First-principles data

formula, space group, system, theory, remark, result
amorphous Ga-Zn oxide (Ga:Zn = 2:1), -, "O atom (bonded to 2 Ga and 1 Zn; 3.79 Å from the defect) at an O vacancy holding one H (charge -1; as H on metal; the missing O was bonded to 2 Ga and 1 Zn; nearest metals Ga at 1.4 Å, Zn at 1.5 Å, Ga at 2.1 Å, Zn at 3.1 Å and Ga at 3.3 Å)", HSE06 on r²SCAN geometries, "such values missed their lab check; a learned potential made the glass; metals trap two of the electrons, and in HSE06 such forms are almost never as stable as charge +1", ¹⁷O quadrupolar coupling constant C_Q 3.41 MHz
gaseous HfF4(CO), -, name: carbonyltetrafluorohafnium, ωB97M-V//ωB97X-D3(BJ), DFT may falsely share the charge between the ion's pieces, E⁺(R_cation) − E⁺(R_neutral) for a cation made of weakly interacting fragments -1.71 eV
gas-phase reaction VCl2 → VCl + Cl, -, -, CCSD(T)//PBE0-D3(BJ), the program warned about an electronic state; a large T1 diagnostic, bond strength as the dissociation enthalpy at T = 298 K 472.5 kJ mol⁻¹
Si surface vacancy on MnP-structured RhSi(101) with mixed Rh–Si termination, -, top atoms shifted to the lowest form found in the cut's own cell, r²SCAN + transition-state theory with r²SCAN vibrations, this method missed its lab check on pure metals' adatoms; a lower path may exist; uses lower magnetic states in which it wasn't relaxed, "decimal logarithm of the defect diffusivity in cm²/s for surface migration across [010] at 300 °C -23.7; base-10 logarithm of the surface mass-transport coefficient δD in cm³ s⁻¹ across [010] at 100 °C, stoichiometric material -56.7; base-10 logarithm of the surface mass-transport coefficient δD in cm³ s⁻¹ across [010] at 300 °C, stoichiometric material -39.6; base-10 logarithm of the surface mass-transport coefficient δD in cm³ s⁻¹ across [010] at 400 °C, stoichiometric material -34.9"
boron phosphide, F-43m, shifted antiphase boundary (APB) on the (110) plane, r²SCAN, -, "excess volume per unit fault area, ΔV/A 0.268 Å"
the reaction Al(CH2CHCH2)* → Al* + CH2CHCH2* on Al/Rh-terminated RhAl(110), -, -, rev-vdW-DF2, this method missed its lab check, barrier height from the adsorbed reactant to the transition state 0.60 eV
the gas-phase dissociation Sr(allyl) → Sr + allyl, -, -, B2GP-PLYP-D3(BJ)//ωB97X-D3(BJ), not checked against measurements, dissociation energy at 0 K 1.56 eV
surface decomposition of SiI2OCH3* to SiIOCH3* + I* on the Si termination of TaSi2(10-12), -, -, harmonic transition-state theory on rev-vdW-DF2, this method missed its lab check on barriers; a pose with a barely broken bond is lower; the surface itself rearranges, "log10(k_rev/s⁻¹) at 300 °C, per site at unit coverages 6.7"